Simulation summary

Compound	Space group	System	Method	Volume [Å³/atom]
rhombohedral FeMnBi2O6	No. 146	(0001) plane strained biaxially by +1.5%	SevenNet-l3i5 (machine-learned potential)	13